Simulation summary

Calculations on gaseous GaCl3(thf)⁺ (doublet, cation of: trichloro(tetrahydrofuran)gallium) with ωB97X-D3(BJ) yield a shortest Ga-Cl distance (center to ligand) of 2.080 Å, a longest Ga-Cl distance (center to ligand) of 2.222 Å, a Ga-O distance of 1.892 Å, a smallest Cl-Ga-Cl angle of 73 degrees, a largest Cl-Ga-Cl angle of 127 degrees and a smallest Cl-Ga-O angle of 106 degrees.